We ran r2SCAN+D3(BJ) on Hf2Se4I3Br (P1) and found that its atomic volume is 31 Å³ per atom.